First-principles data

BaCaNi [P21/m]
functional: r²SCAN
cell parameter a: 6.127 Å
b: 4.193 Å
unit-cell edge length c: 8.385 Å
mass density: 3.700 g/cm³
average nearest-neighbor distance: 2.814 Å
angle between the a and c axes of the conventional cell: 100.3 degrees

Ga2AsSb [P3m1], under 8 GPa pressure
functional: r²SCAN
cell parameter a: 4.017 Å
unit-cell edge length c: 13.29 Å
mass density: 6.010 g/cm³
average nearest-neighbor distance: 2.442 Å
shortest center-to-vertex distance in the Sb coordination polyhedron: 2.512 Å
longest Sb bond length in the first coordination shell: 2.567 Å

PbRuTeO6 [P312], at 2.5 GPa
functional: HSE
cell parameter a: 5.215 Å
unit-cell edge length c: 5.320 Å
mass density: 7.049 g/cm³
average nearest-neighbor distance: 2.002 Å
shortest center-to-vertex distance in the Pb coordination polyhedron: 2.541 Å
longest Pb bond length in the first coordination shell: 2.541 Å

ScAl2N3 [I-4m2], under 5 GPa pressure
functional: r²SCAN
cell parameter a: 3.174 Å
unit-cell edge length c: 13.59 Å
mass density: 3.420 g/cm³
average nearest-neighbor distance: 1.925 Å
shortest center-to-vertex distance in the Sc coordination polyhedron: 2.059 Å
longest Sc bond length in the first coordination shell: 2.059 Å

NbSnS2Se2 [P-3m1]
functional: rVV10
cell parameter a: 3.648 Å
unit-cell edge length c: 12.02 Å
mass density: 5.198 g/cm³
average nearest-neighbor distance: 2.631 Å

ScVO4 [P2/c], uniaxially strained by -1.6% along [010]
functional: r²SCAN
cell parameter a: 4.763 Å
b: 5.165 Å
unit-cell edge length c: 4.969 Å
mass density: 4.380 g/cm³
average nearest-neighbor distance: 1.826 Å
shortest center-to-vertex distance in the Sc coordination polyhedron: 2.108 Å
experiment: unstrained ScVO4 (I41/amd): density = 3600 kg/m³

Ti3Mn [Immm], under 1.5 GPa pressure
functional: r²SCAN
cell parameter a: 3.037 Å
b: 4.422 Å
unit-cell edge length c: 8.928 Å
mass density: 5.498 g/cm³
average nearest-neighbor distance: 2.499 Å
shortest center-to-vertex distance in the Ti coordination polyhedron: 2.438 Å

InAl4P5 [R3m], at 4.5 GPa
functional: HSE
cell parameter a: 3.867 Å
unit-cell edge length c: 47.47 Å
mass density: 3.061 g/cm³
average nearest-neighbor distance: 2.345 Å
shortest center-to-vertex distance in the P coordination polyhedron: 2.318 Å
longest P bond length in the first coordination shell: 2.504 Å

LaYCu2O2Te2 [P4mm]
functional: GGA-PBEsol
cell parameter a: 4.039 Å
unit-cell edge length c: 9.227 Å
mass density: 7.084 g/cm³
average nearest-neighbor distance: 2.452 Å

Si5C4Ge [I-4]
functional: r²SCAN
cell parameter a: 7.237 Å
unit-cell edge length c: 4.598 Å
mass density: 3.601 g/cm³
average nearest-neighbor distance: 1.950 Å

Ba2ZrTiN4 [P4mm], +2.4% equibiaxial strain in (001)
functional: HSE
cell parameter a: 4.143 Å
unit-cell edge length c: 8.083 Å
mass density: 5.622 g/cm³
average nearest-neighbor distance: 2.176 Å
shortest center-to-vertex distance in the Ba coordination polyhedron: 2.770 Å
longest Ba bond length in the first coordination shell: 3.512 Å

Ge4SF6 [R3]
functional: r2SCAN+D3(BJ)
cell parameter a: 8.387 Å
unit-cell edge length c: 9.642 Å
mass density: 3.703 g/cm³
average nearest-neighbor distance: 1.922 Å
shortest center-to-vertex distance in the Ge coordination polyhedron: 1.817 Å
longest Ge bond length in the first coordination shell: 2.018 Å